According to GFN1-xTB (tight binding), rock salt GaAs (space group Fm-3m) has a compression modulus of 68 GPa. Experimentally, GaAs (phase not stated) has a bulk modulus of 75.5 GPa (298 K, cubic, from single-crystal elastic constants).
According to rev-vdW-DF2, SnPbBr4 (space group P2/m) (+1.8% shear strain between [010] and [001]) has a calculated min. direct gap of 2.061 eV.